TASK predicts that a Si dangling bond (backed by three N) near the interface of SiO2 on Si3N4 (6.8 Å into the amorphous Si3N4 from interface 1) (remark: one site in one model; a metastable level in HSE06; a nearby site is lower; a lower state of another sort isn't counted; the same calculation in HSE06 missed its lab check) has a thermodynamic transition level ε(+1/0) relative to the valence band maximum of amorphous Si$_{3}$N$_{4}$ of 3.28 eV and a thermodynamic transition level ε(0/-1) relative to the valence band maximum of amorphous Si$_{3}$N$_{4}$ of 3.13 eV.